DFT results

Within r²SCAN, Ir₄Nb₃Zn in P4/mmm is found to have an average atomic basin volume of niobium from Bader analysis of 12.5 Å³, an average atomic basin volume of iridium from Bader analysis of 18.8 Å³ and an average atomic basin volume of zinc from Bader analysis of 10.0 Å³. Within r²SCAN, Pd₄W in R-3m is found to have an intraband plasma frequency of 5.84 eV, a root-mean-square Fermi velocity of 4.32 ×10⁵ m/s, a ρ_0 × λ of 7.45 ×10⁻¹⁶ Ω m², a lowest plasma frequency ω_p of 3.59 eV, a maximum plasma frequency of 6.69 eV and a resistivity–mean free path product along the best axis of 5.73 ×10⁻¹⁶ Ω m². BaS₄Zr₂ in Cmcm was studied in r²SCAN, where its position of the reflectivity dip equals 440 nm and its reflectivity at the dip wavelength equals 21 %. Mn₂Pd₃ in I4/mmm was studied in r²SCAN, where its L* (CIELAB colour) equals 83, its redness (a*) equals -1, its b* coordinate in CIELAB colour space equals 0.00 and its C* value in CIELAB color space equals 1. Within r²SCAN, GaMg₄Sn₃ in P4/mmm is found to have a formation enthalpy of -0.09 eV per atom. Within r²SCAN, ordered LaCu₂Ga₀.₅Al₀.₅ in P-3m1 is found to have a bulk modulus K of 79 GPa. Ti3TlN in Pm-3m was studied in r²SCAN, where its shortest Ti–N bond length equals 2.10 Å and its shortest Ti–Tl bond length equals 2.97 Å. BiO₆TeY in P-31c was studied in HSE, where its calculated smallest valence-to-conduction band separation at the same k-point equals 3.46 eV, its calculated energy gap including spin-orbit interaction equals 3.02 eV and its calculated minimum vertical band gap in the presence of SOC equals 3.02 eV.